Simulation summary

DFT (PBEsol) predicts that Ga substituting for As in BaTaRuAs2 [I-4m2] (1 in 10) has a substitution energy of 1.24 eV. OFR2 gives a Re dopant on a W site (ReW) (site 1 of 3) in orthorhombic Rh5W3 [Amm2] (1 out of 12) (remark: doubtful: it includes the strain energy of another functional's geometry) a substitution energy of 0.26 eV. DFT (PBEsol) predicts that a Hg dopant on a Cd site (HgCd) (site 1 of 3) in monoclinic ordered Cd0.75Zn0.25Te [Pm] (1 out of 12) has a substitution energy of 0.51 eV. WC gives a Sn dopant on a Ga site (SnGa) (site 3 of 6) in monoclinic Ga6PAs5 [Pm] (1 out of 12) (remark: doubtful: it includes the strain energy of another functional's geometry) a substitution energy of 1.12 eV. hybrid DFT (HSE06) predicts that a Hf dopant on an Y site (HfY) (14-fold site) in tetragonal Pt3RuY4 [P4/mmm] (1 out of 16) has a substitution energy of -0.21 eV. DFT (r2SCAN) predicts that a Ca dopant on a Rb site (CaRb) in tetragonal OsRbCsO4 [I-4] (1 out of 4) has a substitution energy of -1.51 eV. DFT (r2SCAN) gives Cl substituting for S in Ag2HgGeSTe3 [Cm] (1 in 4) (remark: doubtful) a substitution energy of 0.00 eV. hybrid DFT (HSE06) gives a Ga dopant on a Si site (GaSi) in tetragonal Au6LaSi2 [P4/mmm] (1 out of 8) a substitution energy of -0.20 eV.